Calculated properties

At the transition-state theory on ωB97M-V//r2SCAN+rVV10 level, tricarbonyl(trimethylenemethane)ruthenium adsorbed on a full inhibitor layer of methanesulfonic acid (bound by MeSO3H + NH2* → CH3SO3* + NH3; 3.4 per nm²), less one molecule per cell, on non-crystalline Si3N4 with 4.3 surface NH2 and 4.3 surface NH per square nanometer (1.16 nm² supercell) (remark: not checked against measurements; one patch of a glass that a learned potential made; the slab has a lower form; with estimated vibrations) shows an Arrhenius parameter E_a of molecular desorption at 250 °C of 0.60 eV, a log10[k_des,mol (s⁻¹)] at 150 °C of 10.4, a log10[k_des,mol (s⁻¹)] at 250 °C of 11.8 and a log10[k_des,mol (s⁻¹)] at 350 °C of 12.7.

According to transition-state theory on r2SCAN+rVV10, MoCl5 adsorbed on a full inhibitor layer of (3-aminopropyl)triethoxysilane (bound by APTES + H* → SiC7H18NO2* + C2H6O; 1.4 per nm²) on a-SiO2 (4.1 OH/nm²) (1.45 nm² supercell) (remark: not checked against measurements; one patch of a glass that a learned potential made; the slab has a lower form; with estimated vibrations) has an Arrhenius parameter E_a of molecular desorption at 400 °C of 0.51 eV, a log10 of the frequency factor for molecular desorption in s⁻¹ at 400 °C of 16.5, a log10[k_des,mol (s⁻¹)] at 250 °C of 11.6 and a log10[k_des,mol (s⁻¹)] at 400 °C of 12.7.

At the transition-state theory on optB88-vdW//r2SCAN+rVV10 level, tricarbonyl(2,3-dimethylbutadiene)ruthenium adsorbed on a full inhibitor layer of bis(dimethylamino)dimethylsilane (bound by SiMe2(NMe2)2 → SiC4H12N* + C2H6N*; 1.1 per nm²), less one molecule per cell, on bare TiN(100) slab (1.78 nm² supercell) (remark: not checked against measurements; with estimated vibrations) shows an Arrhenius parameter E_a of molecular desorption at 250 °C of 1.51 eV, a log10[k_des,mol (s⁻¹)] at 150 °C of 2.4, a log10[k_des,mol (s⁻¹)] at 250 °C of 5.9 and a log10[k_des,mol (s⁻¹)] at 350 °C of 8.2.

According to transition-state theory on r2SCAN+rVV10, MoO2Cl2 adsorbed on a full inhibitor layer of iodoethane (bound by EtI + H* → C2H5* + HI; 4.5 per nm²) on a-Al2O3 (7.2 OH/nm²) (1.11 nm² supercell) (remark: not checked against measurements; one patch of a glass that a learned potential made; the slab has a lower form; with estimated vibrations) has an Arrhenius parameter E_a of molecular desorption at 400 °C of 0.99 eV, a log10 of the frequency factor for molecular desorption in s⁻¹ at 400 °C of 18.1, a log10[k_des,mol (s⁻¹)] at 250 °C of 8.6, a log10[k_des,mol (s⁻¹)] at 400 °C of 10.7 and a log10[k_des,mol (s⁻¹)] at 550 °C of 12.0.

At the transition-state theory on rev-vdW-DF2//r2SCAN+rVV10 level, WCl5 adsorbed on a full inhibitor layer of acetic acid (bound by AcOH → C2H3O2* + ½ H2; 7.4 per nm²), less one molecule per cell, on bare W(110) (1.48 nm² cell) (remark: not checked against measurements; each molecule is taken to wait as the bound ion; the adsorbed precursor is ionized, so this holds only at about one per cell; with estimated vibrations) shows an Arrhenius parameter E_a of molecular desorption at 400 °C of 1.10 eV, a log10[k_des,mol (s⁻¹)] at 250 °C of 6.3, a log10[k_des,mol (s⁻¹)] at 400 °C of 8.7 and a log10[k_des,mol (s⁻¹)] at 550 °C of 10.2.

According to transition-state theory on r2SCAN+rVV10, dicarbonyl(methylcyclopentadienyl)(nitrosyl)molybdenum adsorbed on a full inhibitor layer of acetylacetone (enol) (bound by Hacac → C5H7O2* + ½ H2; 3.3 per nm²), less one molecule per cell, on pristine Mo(110) (1.54 nm² supercell) (remark: not checked against measurements; with estimated vibrations) has an Arrhenius parameter E_a of molecular desorption at 250 °C of 1.01 eV, a log10 of the frequency factor for molecular desorption in s⁻¹ at 250 °C of 21.4, a log10[k_des,mol (s⁻¹)] at 150 °C of 9.3 and a log10[k_des,mol (s⁻¹)] at 250 °C of 11.6.

According to transition-state theory on optB88-vdW//r2SCAN+rVV10, chlorotrimethylsilane adsorbed on pristine Ru(0001) (1.01 nm² supercell) (remark: not checked against measurements) has an Arrhenius parameter E_a of molecular desorption at 250 °C of 0.67 eV, a log10[k_des,mol (s⁻¹)] at 150 °C of 7.9, a log10[k_des,mol (s⁻¹)] at 250 °C of 9.4, a log10[k_des,mol (s⁻¹)] at 350 °C of 10.4 and a log10[k_des,mol (s⁻¹)] at 450 °C of 11.2.

At the transition-state theory on optB88-vdW//r2SCAN+rVV10 level, MoCl5 adsorbed on a full inhibitor layer of bis(dimethylamino)dimethylsilane (bound by SiMe2(NMe2)2 + H* → SiC4H12N* + C2H7N; 1.4 per nm²), less one molecule per cell, on Cu2O(100) with 5.6 bridging OH per nm² (a model of copper's native oxide) (1.43 nm² cell) (remark: not checked against measurements; with estimated vibrations) shows an Arrhenius parameter E_a of molecular desorption at 400 °C of 2.47 eV, a log10[k_des,mol (s⁻¹)] at 250 °C of -6.9, a log10[k_des,mol (s⁻¹)] at 400 °C of -1.6 and a log10[k_des,mol (s⁻¹)] at 550 °C of 1.8.

At the transition-state theory on r2SCAN+rVV10 level, tricarbonyl(trimethylenemethane)ruthenium adsorbed on a full inhibitor layer of 3-hexyne (bound by hexyne + H* → C6H11*; 2.5 per nm²) on amorphous HfO2 with 6.7 OH per nm² (1.19 nm² cell) (remark: not checked against measurements; one patch of a glass that a learned potential made; with estimated vibrations) shows an Arrhenius parameter E_a of molecular desorption at 250 °C of 0.50 eV, a log10 of the frequency factor for molecular desorption in s⁻¹ at 250 °C of 17.6, a log10[k_des,mol (s⁻¹)] at 150 °C of 11.5 and a log10[k_des,mol (s⁻¹)] at 250 °C of 12.7.